{"formula": "Be2Sn2P3As", "sg": "C2", "case": "-2.4% biaxial strain in the (001) plane", "xc": "DFT (r2SCAN)", "remark": "without LO-TO splitting", "highest zone-center phonon [cm⁻¹]": 608}
{"formula": "MnPd5P", "sg": "P4/mmm", "xc": "PET-OMat-S (machine-learned potential)", "remark": "without LO-TO splitting", "highest zone-center phonon [cm⁻¹]": 318}
{"formula": "ordered GeS0.2Se0.4Te0.4", "sg": "R3m, No. 160", "xc": "DFT (r2SCAN)", "remark": "without LO-TO splitting", "highest zone-center phonon [cm⁻¹]": 244}
{"formula": "PdTiS2", "sg": "R-3m, No. 166", "xc": "PET-OMat-S (machine-learned potential)", "remark": "without LO-TO splitting", "highest zone-center phonon [cm⁻¹]": 429}
{"formula": "AlB2PAs2", "sg": "Imm2, No. 44", "xc": "PET-MAD-S 1.6 (machine-learned potential)", "remark": "without LO-TO splitting", "highest zone-center phonon [cm⁻¹]": 684}
{"formula": "WYN3", "sg": "R3c, No. 161", "case": "under 10 GPa", "xc": "DFT (r2SCAN)", "remark": "without LO-TO splitting", "highest zone-center phonon [cm⁻¹]": 1033}
{"formula": "CdPSeS2", "sg": "C2/m, No. 12", "xc": "r2SCAN+D3(BJ)", "remark": "without LO-TO splitting", "highest zone-center phonon [cm⁻¹]": 563}
{"formula": "ordered Mg0.75Zn0.25S0.5Se0.5", "sg": "R3m, No. 160", "xc": "DFT (PBEsol)", "remark": "without LO-TO splitting", "highest zone-center phonon [cm⁻¹]": 381}
{"formula": "Si5C", "sg": "P3m1, No. 156", "case": "in the unit cell of Ge5C", "xc": "DFT (r2SCAN)", "remark": "without LO-TO splitting", "highest zone-center phonon [cm⁻¹]": 670}
{"formula": "Rb2Ca2SbBi", "sg": "P4mm", "case": "+3% uniaxial strain along [100]", "xc": "DFT (r2SCAN)", "remark": "without LO-TO splitting", "highest zone-center phonon [cm⁻¹]": 192}
{"formula": "In2AlGaNAs3", "sg": "Cm", "xc": "DFT (r2SCAN)", "remark": "without LO-TO splitting", "highest zone-center phonon [cm⁻¹]": 601}
{"formula": "Si3C", "sg": "C2/m, No. 12", "case": "(001) in-plane biaxial strain of -1.5%", "xc": "Tersoff (force field)", "remark": "without LO-TO splitting", "highest zone-center phonon [cm⁻¹]": 1196}
{"formula": "SnTi3", "sg": "Pm-3m, No. 221", "case": "(001) in-plane biaxial strain of +1.6%", "xc": "hybrid DFT (HSE06)", "remark": "without LO-TO splitting", "highest zone-center phonon [cm⁻¹]": 270}
{"formula": "InCoSi", "sg": "P21/m, No. 11", "xc": "DFT (r2SCAN)", "remark": "without LO-TO splitting", "highest zone-center phonon [cm⁻¹]": 402}
{"formula": "Pt3Ga", "sg": "Pm-3m", "case": "on the lattice of Pt3Sn", "xc": "DFT (PBEsol)", "remark": "without LO-TO splitting", "highest zone-center phonon [cm⁻¹]": 154}
{"formula": "PtGe4S2Se3", "sg": "R3m, No. 160", "xc": "DFT (r2SCAN)", "remark": "without LO-TO splitting", "highest zone-center phonon [cm⁻¹]": 236}
{"formula": "ordered Cd0.5Hg0.5Se0.5Te0.5", "sg": "Pm, No. 6", "case": "under uniaxial strain of -1.6% in the [001] direction", "xc": "Stillinger-Weber (force field)", "remark": "without LO-TO splitting", "highest zone-center phonon [cm⁻¹]": 234}
{"formula": "Ni3Ge", "sg": "P63/mmc", "xc": "DFT (PBEsol)", "remark": "without LO-TO splitting", "highest zone-center phonon [cm⁻¹]": 306}
{"formula": "CsRbSeF6", "sg": "P3m1", "xc": "DFT (r2SCAN)", "remark": "without LO-TO splitting", "highest zone-center phonon [cm⁻¹]": 531}
{"formula": "NaSr2CsCl6", "sg": "R3", "xc": "DFT (PBEsol)", "remark": "without LO-TO splitting", "highest zone-center phonon [cm⁻¹]": 240}
{"formula": "A15 PdV3", "xc": "hybrid DFT (HSE06)", "remark": "doubtful: the k-mesh, or the interpolation on it, may be too coarse; without LO-TO splitting", "highest zone-center phonon [cm⁻¹]": 271}
{"formula": "YNaSSe", "sg": "R3m, No. 160", "xc": "DFT (PBEsol)", "remark": "without LO-TO splitting", "highest zone-center phonon [cm⁻¹]": 258}
{"formula": "BiZn3Ca3As2H3", "sg": "R3, No. 146", "case": "in the unit cell of Ca3Zn3BiSb2H3", "xc": "DFT (PBEsol)", "remark": "without LO-TO splitting", "highest zone-center phonon [cm⁻¹]": 1284}
{"formula": "Ni2ZnCa2", "sg": "Immm, No. 71", "case": "biaxially strained by +1.6% in the (100) plane, cell otherwise fixed", "xc": "DFT (r2SCAN)", "remark": "without LO-TO splitting", "highest zone-center phonon [cm⁻¹]": 212}